DFT results

Calculations on La3Mg7Ag2 (R-3m) with r²SCAN yield a theoretical band gap of 0.00 eV.